When Si₂CN₄ in Aea2, #41 (under uniaxial strain of +1% in the [010] direction) is calculated with r2SCAN+rVV10, the mean electron mass is 1.12 electron masses.

When Rb₂ZrI₃Br₃ in R3̄m, #166 (at 2 GPa) is calculated with DFT-PBEsol, the volume is 33.8 Å³ per atom.

When the calcium platinum gallium silicide CaPt₂GaSi in P4/nmm, #129 is calculated with DFT (r2SCAN), the density of states within about 0.2 eV of the Fermi level is 0.521 states/eV per atom.

We ran r2SCAN+rVV10 on Ta2W6NbMo in Amm2 and found that its volume is 16.3 Å³ per atom.

We ran optB88-vdW on the cadmium zinc selenide Cd₂Zn₅Se₇ in R3m, #160 (remark: doubtful: it includes the strain energy of another functional's geometry) and found that its energy of formation is -0.65 eV per atom.

We ran MACE-MPA-0 (machine-learned potential) on the Ir-Cu-Pd compound Ir₁₀CuPd in P6̄m2, #187 and found that its volume is 14.3 Å³ per atom.

We ran hybrid DFT (HSE06) on the cesium silver sulfide CsAgS₃ in C2/c, #15 and found that its volume is 30.8 Å³ per atom.

When rhombohedral perovskite LaCuO₃ (-0.5% equibiaxial strain in (0001)) is calculated with DFT (r2SCAN), the density of states within about 0.2 eV of the Fermi level is 0.257 states/eV per atom, the energy relative to the unstrained cell is 0.598 meV/atom and the mean in-plane stress, positive in tension is -1.405 GPa.